Calculated properties

compound	case	theory	remark	result
BN in the cubic F-43m structure with 6.25% of the N atoms replaced by S (5.3×10²¹ cm⁻³)	neutral dopants on a regular lattice, r2SCAN cell of the dopant-free crystal, SOC off	LAK on r²SCAN geometries	not checked against measurements	ΔE of the lowest split CBM level (doped minus undoped) -0.649 eV; unfolded spectral weight of the lowest component of the split conduction band minimum 32 %; conduction band edge shift ΔE_c on doping (second-lowest split level) -0.420 eV; unfolded spectral weight of the second-lowest component of the split conduction band minimum 66 %
bulk SiGe (F-43m) in which 3.12% of the silicon sites are occupied by vanadium (impurity density 7.3×10²⁰ cm⁻³)	atomically ordered alloy, neutral dopants on a regular lattice, r2SCAN cell of the dopant-free crystal, SOC off	HSE06 on r²SCAN geometries	not checked against measurements	doping-induced conduction band edge shift ΔE_c for the lowest split level (majority spin) 0.023 eV; share of spectral weight held by the lowest level resulting from the splitting of the majority-spin CBM 81 %; energy change from undoped to doped crystal for the second-lowest majority-spin sublevel of the conduction band minimum 0.531 eV; spectral weight of the second-lowest level into which the conduction band edge splits, majority spin 9 %
GaAs (F-43m) with a substitutional calcium concentration of 1.4×10²¹ cm⁻³ (6.25% of the gallium sublattice)	neutral dopants on a regular lattice, r2SCAN cell of the dopant-free crystal, SOC off	TASK on r²SCAN geometries	not checked against measurements	ΔE of the lowest split CBM level (doped minus undoped) -3.067 eV; unfolded spectral weight of the lowest component of the split conduction band minimum 7 %; conduction band edge shift ΔE_c on doping (second-lowest split level) 0.143 eV; unfolded spectral weight of the second-lowest component of the split conduction band minimum 83 %
oxygen-doped silicon (Fd-3m) with a substitutional dopant concentration of 7.7×10²⁰ cm⁻³ (1.56 at.%)	neutral dopants in a periodic supercell, undoped r2SCAN lattice parameters, C_2v site symmetry, without SOC	TASK on r²SCAN geometries	not checked against measurements	ΔE of the lowest split CBM level (doped minus undoped) 0.018 eV; unfolded spectral weight of the lowest component of the split conduction band minimum 81 %; conduction band edge shift ΔE_c on doping (second-lowest split level) 0.150 eV; unfolded spectral weight of the second-lowest component of the split conduction band minimum 13 %
4H-SiC (P63mc) with V on 6.25% of the Si sites (3.0×10²¹ cm⁻³)	periodic array of neutral dopants, site beside 4 C (quasi-cubic), at the undoped r2SCAN lattice, no spin-orbit coupling	HSE06 on r²SCAN geometries	not checked against measurements	doping-induced conduction band edge shift ΔE_c for the lowest split level (majority spin) -0.155 eV; share of spectral weight held by the lowest level resulting from the splitting of the majority-spin CBM 50 %; energy change from undoped to doped crystal for the second-lowest majority-spin sublevel of the conduction band minimum 0.072 eV; spectral weight of the second-lowest level into which the conduction band edge splits, majority spin 32 %
Si (Fd-3m) with Se on 0.781% of the Si sites (3.9×10²⁰ cm⁻³)	periodic array of neutral dopants, at the undoped r2SCAN lattice, no spin-orbit coupling	r²SCAN	not checked against measurements; its carriers are neither clearly free nor bound; the conduction band edge is ill-defined	ΔE of the lowest split CBM level (doped minus undoped) -0.170 eV; unfolded spectral weight of the lowest component of the split conduction band minimum 55 %; conduction band edge shift ΔE_c on doping (second-lowest split level) 0.056 eV; unfolded spectral weight of the second-lowest component of the split conduction band minimum 25 %; energy shift due to doping of the third-lowest-lying level of the split conduction band bottom 0.229 eV; spectral weight of the third-lowest component of the split conduction band edge 18 %
GaSb (F-43m) with a substitutional sulfur concentration of 1.1×10²¹ cm⁻³ (6.25% of the antimony sublattice)	periodic impurity array (q = 0), undoped r2SCAN+rVV10 latt. params., w/o SOC	HSE06 on r²SCAN geometries	not checked against measurements	ΔE of the lowest split CBM level (doped minus undoped) -0.520 eV; unfolded spectral weight of the lowest component of the split conduction band minimum 79 %; conduction band edge shift ΔE_c on doping (second-lowest split level) 0.796 eV; unfolded spectral weight of the second-lowest component of the split conduction band minimum 12 %
beryllium-doped germanium (Fd-3m) with a substitutional dopant concentration of 3.4×10²⁰ cm⁻³ (0.781 at.%)	neutral dopants in a periodic supercell, undoped r2SCAN lattice parameters, without SOC, CBM taken at L	r²SCAN	not checked against measurements	ΔE of the lowest split CBM level (doped minus undoped) 0.032 eV; unfolded spectral weight of the lowest component of the split conduction band minimum 75 %; conduction band edge shift ΔE_c on doping (second-lowest split level) 0.098 eV; unfolded spectral weight of the second-lowest component of the split conduction band minimum 19 %
orthorhombic Pmc2₁ MgZnO2 with Sb at 1.3×10²¹ cm⁻³ on 6.25% of Zn sites	ordered alloy host, neutral periodic dopants, undoped r2SCAN lattice kept, Wyckoff site symmetry m, no SOC	HSE06 on r²SCAN geometries	not checked against measurements; another form is close in energy, and other methods may prefer it	ΔE of the lowest split CBM level (doped minus undoped) -2.789 eV; unfolded spectral weight of the lowest component of the split conduction band minimum 17 %; conduction band edge shift ΔE_c on doping (second-lowest split level) 0.196 eV; unfolded spectral weight of the second-lowest component of the split conduction band minimum 79 %
4H-SiC:Bi (P63mc, 0.781% of Si sites, [Bi] = 3.8×10²⁰ cm⁻³)	neutral dopants periodically arranged on quasi-cubic sites (4 C neighbors, symmetry 3m), undoped lattice constants from r2SCAN, SOC omitted	LAK on r²SCAN geometries	not checked against measurements; another form is close in energy, and other methods may prefer it	spin-down (minority) shift on doping of the lowest branch of the split conduction band edge -0.230 eV; spectral weight of the lowest level of the split conduction band edge (minority spin) 13 %; dopant-induced shift ΔE of the second-lowest sublevel of the minority-spin conduction-band edge -0.024 eV; minority-spin spectral weight of the second-lowest CBM sublevel 66 %; doping-induced energy shift of the 3rd-lowest sublevel of the split conduction band edge, minority spin 0.066 eV; spectral weight of the third-lowest level into which the conduction band edge splits, minority spin 17 %
bismuth-doped β-Ga2O3 (C2/m) at a doping level of 6.3×10²⁰ cm⁻³ (1.67% of the gallium sites)	neutral impurity under periodic boundary conditions, site surrounded by 6 O, cell held at the undoped r2SCAN lattice, without spin-orbit coupling	TASK on r²SCAN geometries	not checked against measurements	ΔE of the lowest split CBM level (doped minus undoped) -2.748 eV; unfolded spectral weight of the lowest component of the split conduction band minimum 9 %; conduction band edge shift ΔE_c on doping (second-lowest split level) 0.139 eV; unfolded spectral weight of the second-lowest component of the split conduction band minimum 90 %
4H-SiC:Bi (P63mc, 1.56% of C sites, [Bi] = 7.6×10²⁰ cm⁻³)	periodic neutral impurity centers of 3m symmetry, hexagonal site with a first shell of 4 Si, pristine r2SCAN lattice vectors, non-SOC calculation	HSE06 on r²SCAN geometries	not checked against measurements; another form is close in energy, and other methods may prefer it	ΔE of the lowest split CBM level (doped minus undoped) -0.505 eV; unfolded spectral weight of the lowest component of the split conduction band minimum 19 %; conduction band edge shift ΔE_c on doping (second-lowest split level) -0.101 eV; unfolded spectral weight of the second-lowest component of the split conduction band minimum 11 %; energy shift due to doping of the third-lowest-lying level of the split conduction band bottom 0.020 eV; spectral weight of the third-lowest component of the split conduction band edge 65 %
2H-WS2 (P63/mmc) substitutionally doped with chlorine to 7.7×10²⁰ cm⁻³ (2.08% of the sulfur sites)	bulk layered, fixed cell of the undoped crystal (r2SCAN+rVV10), periodic neutral dopants, 3m site, SOC excluded	LAK on r²SCAN+rVV10 geometries	not checked against measurements; another form is close in energy, and other methods may prefer it; its carriers are neither clearly free nor bound	doping-induced conduction band edge shift ΔE_c for the lowest split level (majority spin) -0.281 eV; share of spectral weight held by the lowest level resulting from the splitting of the majority-spin CBM 22 %; energy change from undoped to doped crystal for the second-lowest majority-spin sublevel of the conduction band minimum -0.098 eV; spectral weight of the second-lowest level into which the conduction band edge splits, majority spin 16 %; change on doping of the energy of the third-lowest level split off the conduction band edge, majority-spin channel -0.047 eV; majority-spin weight of the third-lowest level split from the CBM 25 %
4H-SiC (P63mc) doped with zinc to 3.0×10²¹ cm⁻³ (6.25% of the silicon sites)	periodic neutral impurity centers of 3m symmetry, hexagonal site with a first shell of 4 C, pristine r2SCAN lattice vectors, non-SOC calculation	r²SCAN	not checked against measurements; another form is close in energy, and other methods may prefer it; its carriers are neither clearly free nor bound	spin-down (minority) shift on doping of the lowest branch of the split conduction band edge 0.056 eV; spectral weight of the lowest level of the split conduction band edge (minority spin) 23 %; dopant-induced shift ΔE of the second-lowest sublevel of the minority-spin conduction-band edge 0.178 eV; minority-spin spectral weight of the second-lowest CBM sublevel 33 %; doping-induced energy shift of the 3rd-lowest sublevel of the split conduction band edge, minority spin 0.507 eV; spectral weight of the third-lowest level into which the conduction band edge splits, minority spin 28 %
InAs (F-43m) with N on 1.56% of the As sites (2.8×10²⁰ cm⁻³)	periodic array of neutral dopants, at the undoped r2SCAN+rVV10 lattice, no spin-orbit coupling	TASK on r²SCAN geometries	not checked against measurements	ΔE of the lowest split CBM level (doped minus undoped) -0.220 eV; unfolded spectral weight of the lowest component of the split conduction band minimum 83 %; conduction band edge shift ΔE_c on doping (second-lowest split level) 0.722 eV; unfolded spectral weight of the second-lowest component of the split conduction band minimum 14 %
InAs (F-43m) with a substitutional calcium concentration of 1.1×10²¹ cm⁻³ (6.25% of the indium sublattice)	periodic impurity array (q = 0), undoped r2SCAN+rVV10 latt. params., w/o SOC	r²SCAN	not checked against measurements	ΔE of the lowest split CBM level (doped minus undoped) -1.770 eV; unfolded spectral weight of the lowest component of the split conduction band minimum 9 %; conduction band edge shift ΔE_c on doping (second-lowest split level) 0.267 eV; unfolded spectral weight of the second-lowest component of the split conduction band minimum 85 %
GaSb (F-43m) at a substitutional Si doping level of 2.7×10²⁰ cm⁻³ (Ga-site dopant fraction x = 1.56%)	periodic impurity array (q = 0), undoped r2SCAN+rVV10 latt. params., w/o SOC	r²SCAN	not checked against measurements	ΔE of the lowest split CBM level (doped minus undoped) -0.091 eV; unfolded spectral weight of the lowest component of the split conduction band minimum 77 %; conduction band edge shift ΔE_c on doping (second-lowest split level) 0.100 eV; unfolded spectral weight of the second-lowest component of the split conduction band minimum 20 %
2H-MoTe2 (P63/mmc) substitutionally doped with iodine to 5.4×10²⁰ cm⁻³ (2.08% of the tellurium sites)	bulk layered host at its undoped r2SCAN+rVV10 lattice constants, regularly spaced neutral dopants, without spin-orbit effects	r²SCAN on r²SCAN+rVV10 geometries	not checked against measurements	ΔE of the lowest split CBM level (doped minus undoped) -0.057 eV; unfolded spectral weight of the lowest component of the split conduction band minimum 82 %; conduction band edge shift ΔE_c on doping (second-lowest split level) 0.032 eV; unfolded spectral weight of the second-lowest component of the split conduction band minimum 8 %
α-Ga2O3 (R-3c) with Sb on 6.25% of the Ga sites (2.6×10²¹ cm⁻³)	periodic array of neutral dopants, at the undoped r2SCAN lattice, no spin-orbit coupling	LAK on r²SCAN geometries	not checked against measurements; the conduction band edge is ill-defined	ΔE of the lowest split CBM level (doped minus undoped) -1.487 eV; unfolded spectral weight of the lowest component of the split conduction band minimum 45 %; conduction band edge shift ΔE_c on doping (second-lowest split level) 0.752 eV; unfolded spectral weight of the second-lowest component of the split conduction band minimum 53 %
rutile GeO2 (P42/mnm) with Ta/(Ta+Ge) = 6.25% (2.2×10²¹ cm⁻³)	neutral dopants on a regular lattice, r2SCAN cell of the dopant-free crystal, SOC off	LAK on r²SCAN geometries	not checked against measurements; the conduction band edge is ill-defined	doping-induced conduction band edge shift ΔE_c for the lowest split level (majority spin) 0.085 eV; share of spectral weight held by the lowest level resulting from the splitting of the majority-spin CBM 11 %; energy change from undoped to doped crystal for the second-lowest majority-spin sublevel of the conduction band minimum 0.289 eV; spectral weight of the second-lowest level into which the conduction band edge splits, majority spin 81 %